First-principles data

LaMnSbO6 [P312], (11-20)-oriented surface, d_slab = 5.1 Å
functional: DFT (PBEsol)
calculated band gap: 1.0 eV

ZnB2C8N8 [P-3m1], sheet, 2 layers
functional: HSE06+D3
calculated band gap: 6.5 eV

Mg5S4Se [I4/mmm], (100) surface, 7.4 Å film
functional: HISS
calculated band gap: 2.5 eV

ZrCd3 [Pm-3m], (111)-oriented surface, d_slab = 15.0 Å
functional: HSE03
calculated band gap: 0.0 eV

hexagonal BaBr2, (10-10)-oriented surface, d_slab = 14.6 Å
functional: DFT (PBEsol)
calculated band gap: 3.9 eV

Ti2Pd3 [Cmcm], (010) surface, 4.7 Å film
functional: hybrid DFT (HSE06)
calculated band gap: 0.0 eV

Pb4SnGeBr12 [C2/m]
functional: r2SCAN+rVV10
calculated band gap: 2.2 eV

NbW2AlN4 [P3m1], (11-20)-oriented surface, d_slab = 4.5 Å
functional: DFT (r2SCAN)
remark: doubtful: the gap is so narrow that the bands may be crossed or inverted
calculated band gap: 0.1 eV

Pd2Sn4Sb [R-3m]
functional: hybrid DFT (HSE06)
calculated band gap: 0.0 eV

CsKO8BrCl [R3m]
functional: hybrid DFT (HSE06)
calculated band gap: 5.9 eV

Ag5Cu [Amm2], (010)-oriented surface, d_slab = 4.2 Å
functional: HSE12
calculated band gap: 0.0 eV

MgLaPt [P4/nmm], (100)-oriented surface, d_slab = 10.5 Å
functional: hybrid DFT (HSE06)
calculated band gap: 0.0 eV